1. cleavage of the Si–Br bond in Si(SiH3)3–Br (a cluster model of halogen-etched silicon) by HF in aqueous solution, 6 extra explicit H2O, [etchant] = 1 M, associative pathway: r2SCAN-D4/SMD//B3LYP-D4 (remark: this method missed its lab check; rough, as its top isn't a saddle) Gibbs energy barrier at 25 °C (largest rise from the reactants or any minimum reached first) 32.0 kJ/mol, log10 of the Eyring rate per bond in s⁻¹ (25 °C, 1 mol/L of etchant) 7.2
2. aqueous cleavage of the Si-H bond of Si-H on the dimer of a nine-atom cage cut from Si(100) and capped with H (a cluster model of silicon) by F⁻ with NH4⁺, associative route in 1 M pre-associated etchant with 3 extra explicit solvent waters: ωB97M-V/SMD//B3LYP-D4 (remark: this method missed its lab check) Gibbs energy barrier at 25 °C (largest rise from the reactants or any minimum reached first) 121.3 kJ/mol, log10 of the Eyring rate per bond in s⁻¹ (25 °C, 1 mol/L of preassociated etchant) -8.5
3. H3O⁺-mediated Si–N hydrolysis in the SiN_x cluster model Si(NH2)2(OH)-NHSiH3 in aqueous acid, 6 extra explicit H2O, [etchant] = 1 M, associative pathway: LC-ωPBE-D3(BJ)/SMD//B3LYP-D4 (remark: this method missed its lab check; probably overstates the barrier, as another protonated group would leave first; ωB97M-V's Si-N barriers are far below those from measured etch rates) Gibbs energy barrier at 25 °C (largest rise from the reactants or any minimum reached first) 61.5 kJ/mol, log10 of the Eyring rate per bond in s⁻¹ (25 °C, 1 mol/L of etchant) 2.0
4. F⁻/NH4⁺ etching of the Si-H bond of the SiH2(GeH3)-H cluster (model for SiGe) in water, associative route in 1 M pre-associated etchant with 3 extra explicit solvent waters: PBE0-D3(BJ)/SMD//B3LYP-D4 (remark: this method missed its lab check) Gibbs energy barrier at 25 °C (largest rise from the reactants or any minimum reached first) 89.6 kJ/mol, log10 of the Eyring rate per bond in s⁻¹ (25 °C, 1 mol/L of preassociated etchant) -2.9